| Compound | System | Functional | net unpaired spin inside the atomic Voronoi polyhedron [electrons] |
|---|---|---|---|
| beta-trisilicon tetranitride | Ta at an interstitial site (Ta_{i}), charge +3, spin 1, about S6 symmetry, nucleus: Si with 4 N at 1.73 to 1.75 Å, 5.77 Å from the atom with the most spin, mean of 6 alike | HSE06 hybrid DFT | 0.000 |